- Si(111) with an on-top H monolayer (one per top Si) plus an additional 0.9 HCl per nm², recoil ejection of H from the surface, outward normal impulse on an outermost hydrogen atom bound to 1 surface silicon atom, 1.15 nm² simulation cell at 0 K: r2SCAN length of its H-Si bond to the surface (before the kick) 1.50 Å, Bader charge of the kicked H (before the kick) -0.61 e